Computed values

Task: estimate the transition-state theory on ωB97M-V//r2SCAN+rVV10 result for the reaction O-[C4H12NSi]* + Ta(NMe2)5 → O-Ta(NMe2)4* + [C4H12NSi]NMe2 (Ta(NMe2)5 = pentakis(dimethylamido)tantalum) at a full inhibitor layer of bis(dimethylamino)dimethylsilane (bound by SiMe2(NMe2)2 + H* → SiC4H12N* + C2H7N; 0.7 per nm²) on SiOCH model surface of methylated a-SiO2 (2.8 Si-CH3/nm², 1.4 OH/nm²) (at a gas pressure of 10 Pa, in a 1.45 nm² simulation cell) (remark: not checked against measurements; a higher saddle may lie on the way; from a constrained structure, not a true saddle; one patch of a glass that a learned potential made; the slab may have a lower form; with estimated vibrations).
Answer: log10 of the net rate per site in s⁻¹, ignoring competing reactions (150 °C) -28.5, log10 of the net rate per site in s⁻¹, ignoring competing reactions (250 °C) -23.5 and log10 of the net rate per site in s⁻¹, ignoring competing reactions (350 °C) -20.0

Q: What does transition-state theory on r2SCAN+rVV10 give for the reaction N-H* + HfI4 → N-HfI3* + HI at a full inhibitor layer of acetic acid (bound by AcOH + NH2* → C2H3O2* + NH3; 4.3 per nm²) on a-Si3N4 with 4.3 NH2/nm² and 4.3 NH/nm² (at a gas pressure of 10 Pa, in a 1.16 nm² simulation cell) (remark: not checked against measurements; its edge-sharing tetrahedra may be unusually reactive; one patch of a glass that a learned potential made; the slab has a lower form; with estimated vibrations)?
A: The log10 of the net rate per site in s⁻¹, ignoring competing reactions (150 °C) is -7.8, the log10 of the net rate per site in s⁻¹, ignoring competing reactions (250 °C) is -5.2 and the log10 of the net rate per site in s⁻¹, ignoring competing reactions (350 °C) is -4.8.

Q: What does transition-state theory on rev-vdW-DF2//r2SCAN+rVV10 give for the reaction AlCl3 → AlCl2* + Cl* on bare Ru(0001) (1.01 nm² cell, gas at 10 Pa) (remark: this method missed its lab check on sticking probabilities; the product can fall back, so it assumes a further step that takes 1 s)?
A: The log10 of the net rate per site in s⁻¹, ignoring competing reactions (150 °C) is 3.2, the log10 of the net rate per site in s⁻¹, ignoring competing reactions (250 °C) is 2.6, the log10 of the net rate per site in s⁻¹, ignoring competing reactions (350 °C) is 2.2 and the log10 of the net rate per site in s⁻¹, ignoring competing reactions (450 °C) is 1.9.

Task: estimate the transition-state theory on rev-vdW-DF2//r2SCAN+rVV10 result for the reaction SiMe3(NHSiMe3) → hmds* + H* (by N-H scission; SiMe3(NHSiMe3) = hexamethyldisilazane) on bare W(110) (1.13 nm² cell, gas at 10 Pa) (remark: this method missed its lab check on sticking probabilities; assumes that the H is carried off; with estimated vibrations).
Answer: log10 of the net rate per site in s⁻¹, ignoring competing reactions (150 °C) -0.8, log10 of the net rate per site in s⁻¹, ignoring competing reactions (250 °C) -1.2, log10 of the net rate per site in s⁻¹, ignoring competing reactions (350 °C) -1.5 and log10 of the net rate per site in s⁻¹, ignoring competing reactions (450 °C) -1.7